Simulation summary

formula; symmetry; method; k²_max (thickness-shear mode) [%]; maximum e31,f [C m⁻²]; highest piezoelectric harvester figure of merit [GPa]
MgIn2TiO6; R3; r2SCAN meta-GGA; 7.7; 1.07; 7.3